Computed values

Calculations on Ni2Pd2Si in Cmmm (3 + 3 superlattice) with r2SCAN yield a mean distance from Ni to its 2 nearest neighbours of 2.307 Å.